Calculated properties

Au4NiAgSn6 (space group P3m1) was studied in PBEsol, where its cell volume per atom equals 21 Å3/atom.